When 2H-TaS2 (space group P63/mmc) is calculated with WC, the density of states within about 0.2 eV of the Fermi energy is 0.748 states/eV per atom.